Simulation summary

## Zr-Co-Cu compound Zr₄CoCu [I422]
DFT (PBEsol) results
formation energy from the elements: -0.19 eV atom⁻¹

## manganese iron fluoride (Mn₃FeF₈) [P2/m]
DFT (PBEsol) results
formation energy from the elements: -2.17 eV atom⁻¹

## lithium aluminum bromide (LiAlBr₄), two-dimensional crystal
DFT (PBE) results
formation energy from the elements: -1.34 eV atom⁻¹

## magnesium scandium oxide (MgSc₂O₄) [I4/mmm]
SevenNet-l3i5 (machine-learned potential) results
formation energy from the elements: -2.84 eV atom⁻¹

## BeSiCO [Amm2]
MACE-MPA-0 (machine-learned potential) results
formation energy from the elements: -1.01 eV atom⁻¹

## Mg3Zn4O7 [R3m], R3m order with 43% unlike pairs
DFT (PBE) results
formation energy from the elements: -1.95 eV atom⁻¹

## Pd3Ni3Sn2 [Pmm2]
SCAN results
remark: doubtful: it includes the strain energy of another functional's geometry
formation energy from the elements: -0.25 eV atom⁻¹

## BiSbSeTe2, sheet
DFT (PBEsol) results
formation energy from the elements: -0.22 eV atom⁻¹

## magnesium zinc tin oxide (MgZnSn₂O₆) [R3]
DFT (PBEsol) results
formation energy from the elements: -1.88 eV atom⁻¹

## In2GaAs3 [I-4m2]
PET-MAD-S 1.6 (machine-learned potential) results
formation energy from the elements: -0.38 eV atom⁻¹

## zirconium chromium nitride (ZrCrN₂) [P3̄m1]
DFT (PBEsol) results
remark: not the ground state
formation energy from the elements: -0.96 eV atom⁻¹

## manganese silver gallium silicide (Mn₂Ag₄GaSi) [R3̄m]
PET-OMat-S (machine-learned potential) results
formation energy from the elements: 0.17 eV atom⁻¹